DFT results

formula & system & method & remark & net spin on the atom (in its Voronoi cell) [electrons] \\
\hline
diamond cubic Si & complex of a substitutional Ag atom and a H interstitial defect (Ag_Si–Hᵢ), charge -1, spin 1/2, about Cs symmetry, nucleus: Si with 4 Si at 2.36 to 2.37 Å, 2.36 Å from the atom with the most spin, mean of 2 alike & r²SCAN on HSE06 geometries & not fully relaxed & 0.037 \\